DFT results

Formula, Symmetry, Theory, Result
MgCNi3, Pm-3m, TPSS, electronic density of states near the Fermi level (within about 0.2 eV) 0.866 states/eV per atom
FeCoPtNi, Pmmm, DFT-PBE, electronic density of states near the Fermi level (within about 0.2 eV) 0.713 states/eV per atom; mean Fermi speed 3.672 10⁵ m/s; electron spin polarization in an energy window around EF -49.07 %; largest on-site spin moment 2.900 μB